With r²SCAN+rVV10//rev-vdW-DF2, we obtain for HCHO adsorbed on Rh(111) already carrying 3.0 PF<sub>3</sub> adsorbates per square nanometre (in-plane cell area 1.01 nm²) (remark: the same calculation in rev-vdW-DF2 missed its lab check on clean surfaces; the slab's lower magnetic state isn't used) an adsorption energy (negative if bound) of -1.42 eV and a change in adsorption energy from the clean surface (positive if weaker) of -0.02 eV.

Calculations on adsorbed SiH<sub>3</sub>Cl on the Si-terminated CoSi<sub>2</sub>(111) slab with a preadsorbed iPr-dad coverage of 0.7 nm⁻² (1.49 nm² cell, iPr-dad: 1,4-diisopropyl-1,4-diazabutadiene) with RPBE//rev-vdW-DF2 (remark: the same calculation in rev-vdW-DF2 missed its lab check on clean surfaces) yield an adsorption energy (negative if bound) of 0.15 eV.

With r²SCAN+rVV10, we obtain for aniline adsorbed on bare amorphous HfO2 (not dissociated, surface concentration 0.84E14 cm-2) (remark: not checked against measurements; one small patch, and a learned potential made the glass) an adsorption energy (negative if bound) of -2.13 eV.

With optB88-vdW//rev-vdW-DF2, we obtain for BH<sub>3</sub> adsorbed on the Ir(111) surface with 1.9 preadsorbed acetylacetonate ligands per nm² (1.61 nm² cell, acac: acetylacetonate) (remark: the same calculation in rev-vdW-DF2 missed its lab check on clean surfaces) an adsorption energy (negative if bound) of -2.39 eV.

With r²SCAN+rVV10//rev-vdW-DF2, we obtain for HCHO adsorbed on the Mo(110) surface with 2.3 preadsorbed acetylacetonate ligands per nm² (1.75 nm² cell, acac: acetylacetonate) (remark: the same calculation in rev-vdW-DF2 missed its lab check on clean surfaces; the layer has a lower arrangement that the search missed) an adsorption energy (negative if bound) of -2.47 eV.

With ωB97M-V//r²SCAN+rVV10, we obtain for acetic acid adsorbed on GaN(10-10), with one NH2 on each top Ga and one H on each top N (not dissociated, surface concentration 1.01E14 cm-2) (remark: not checked against measurements; at best metastable, as a reacted form is lower in r2SCAN+rVV10) an adsorption energy (negative if bound) of -0.71 eV.

With RPBE-D3//r²SCAN+rVV10, we obtain for SiH2(NHtBu)2 adsorbed on bare hexagonal La2O3(0001) (coverage 0.83 per nm², intact) (remark: not checked against measurements) an adsorption energy (negative if bound) of -1.40 eV.

Calculations on WCl<sub>5</sub>/β-Si<sub>3</sub>N<sub>4</sub>(0001) (clean surface) (not dissociated, surface concentration 0.67E14 cm-2) with RPBE-D3//r²SCAN+rVV10 (remark: not checked against measurements; partly dissociated, with a bond stretched by over 18%; the surface is metastable, as it has a lower form) yield an adsorption energy (negative if bound) of -4.58 eV.

Calculations on SiH3(NEt2) adsorbed on Si(111), with one H on each top Si atom (not dissociated, surface concentration 0.87E14 cm-2) with rev-vdW-DF2//r²SCAN+rVV10 (remark: not checked against measurements) yield an adsorption energy (negative if bound) of -0.38 eV.

With ωB97M-V//r²SCAN+rVV10, we obtain for aniline adsorbed on bare monoclinic ZrO2(001) (not dissociated, surface concentration 0.93E14 cm-2) (remark: the surface is metastable, as it has a lower form) an adsorption energy (negative if bound) of -1.64 eV.

Calculations on the CH<sub>3</sub>NCH<sub>2</sub> adsorbate on the Al/Ru-terminated RuAl(110) facet with optB88-vdW//rev-vdW-DF2 (remark: the same calculation in rev-vdW-DF2 missed its lab check) yield an adsorption energy (negative if bound) of -1.80 eV and a formation energy (against CH4(g), NH3(g) and H2(g)) of 1.25 eV.

Calculations on CH<sub>3</sub>CH<sub>2</sub>OH adsorbed on Ru(0001) already carrying 2.9 PF<sub>3</sub> adsorbates per square nanometre (in-plane cell area 1.02 nm²) with RPBE//rev-vdW-DF2 (remark: the same calculation in rev-vdW-DF2 missed its lab check on clean surfaces) yield an adsorption energy (negative if bound) of -0.03 eV and a change in adsorption energy from the clean surface (positive if weaker) of 0.00 eV.